DFT results

gaseous N2F2, name: difluorodiazene | ωB97M-V//ωB97X-D3(BJ) | contribution of fluorine 2p atomic orbitals to the molecular orbital holding the excess electron in the dissociated anion: 87 % | contribution of nitrogen 2p atomic orbitals to the molecular orbital holding the excess electron in the dissociated anion: 10 % | excess-electron orbital RMS radius, dissociated anion: 2.4 Å